Formula  Space group  Theory  Result
Fr3Ag3Sb2  #166  PET-MAD-S 1.6 (machine-learned potential)  elastic stiffness coefficient c44 3.89 GPa; polycrystalline Poisson's ratio ν (Hill average) 0.365; longitudinal sound velocity v_l (polycrystalline) 1.824 km/s; transverse sound velocity v_t of the polycrystalline aggregate 0.842 km/s; Debye temperature derived from elastic moduli 83.07 K
CoAgCu4  #99  EAM (force field)  elastic stiffness coefficient c44 58.10 GPa; polycrystalline Poisson's ratio ν (Hill average) 0.363; longitudinal sound velocity v_l (polycrystalline) 4.253 km/s; transverse sound velocity v_t of the polycrystalline aggregate 1.971 km/s; Debye temperature derived from elastic moduli 282.0 K
HfNb2AlC2  P63/mmc  PET-OMat-S (machine-learned potential)  elastic stiffness coefficient c44 144.6 GPa; polycrystalline Poisson's ratio ν (Hill average) 0.224
δ-TaNO  -  SevenNet-l3i5 (machine-learned potential)  elastic stiffness coefficient c44 30.37 GPa; polycrystalline Poisson's ratio ν (Hill average) 0.381; longitudinal sound velocity v_l (polycrystalline) 5.719 km/s; transverse sound velocity v_t of the polycrystalline aggregate 2.507 km/s; Debye temperature derived from elastic moduli 355.4 K